Calculated properties

According to hybrid DFT (HSE06), a carbon dangling bond (three silicon neighbors) with added fluorine near the interface between SiO2 and the (11-20) face of 4H-SiC (0.9 Å into the 4H-SiC from interface 1) (remark: one site in one model) has an integrated spin density in charge state 0 of 0.00 Bohr magnetons, a d(F–C), shortest bond of the F atom, q = 0 of 1.418 Å and an IAO charge of the F atom, charge state 0 of -0.31 e. According to hybrid DFT (HSE06), nitrogen on oxygen's site with extra hydrogen near the interface of amorphous SiO2 on amorphous InGaZnO4, model 2 (in the amorphous InGaZnO4, 1.5 Å away from interface 1) (remark: one site in one model; the passivant doesn't stay bonded at the defect) has an integrated spin density in charge state +1 of 1 Bohr magnetons and a largest local magnetic moment by Hirshfeld analysis, on N, charge state +1 of 0.82 Bohr magnetons.